Simulation summary

With LDA, we obtain for AlBN₂ (P4̄m2) (+1.2% shear strain between [100] and [001]) a strain energy E_s of 0.783 meV per atom and a shearing stress of 2.642 GPa.
With PET-OMat-S (machine-learned potential), we obtain for InBNSb (P3m1) (remark: doubtful: it includes the strain energy of another functional's geometry) a heat of formation of 0.59 eV atom⁻¹.